First-principles data

- P at the (11-21)[1-100] symmetric tilt grain boundary in hcp Ru, 1.19 solute atoms per nm²: r²SCAN (remark: this method missed its lab check) solute segregation energy from its most stable site in bulk Ru to the most favourable segregation site (negative for exothermic segregation) -1.17 eV
- 1L-MoS2, recoil ejection of S from the surface, single trajectory, topmost S bonded to 3 Mo atoms of the slab and given 6.535 eV of kinetic energy along the outward normal, 1.40 nm² supercell, T = 0 K: r2SCAN molecular dynamics strongest attractive force pulling the sulfur atom back towards the surface 4.36 eV/Å, upward displacement of the S atom at maximum force 0.70 angstrom, exit angle relative to the surface normal as the sulfur breaks free 0 °, kinetic energy of the outgoing sulfur atom transverse to the surface normal as it comes free 0.00 eV, kinetic energy in the slab upon escape of the sulfur atom 0.18 eV, maximum atomic displacement in the slab as the S atom clears the surface 0.17 angstrom
- HfO2 in the monoclinic P21/c structure, Si content 3.12% of cation sites, uncompensated oxygen-vacancy content 1.56% of oxygen sites, fully relaxed Hf31SiO63 supercell, one special quasi-random structure: r2SCAN+rVV10 average transverse effective charge Z*T of Si 3.12 e, average transverse effective charge Z*T of Hf 5.15 e, average transverse effective charge Z*T of O -2.59 e
- amorphous indium gallium zinc oxide (In:Ga:Zn = 10:1:1 in atomic ratio) with interstitial oxygen, charge 0, as a peroxide ion, with O bonded to Ga at 1.86 Å, In at 2.40 Å, and O bonded to Zn at 2.19 Å, In at 2.20 Å, In at 2.22 Å: r²SCAN (remark: a learned potential made the glass) length of the O-O bond 1.486 angstrom, highest defect-mode frequency in the harmonic, fixed-host approximation 886 cm⁻¹, mean Bader atomic charge QB of the specified O atoms -0.72 e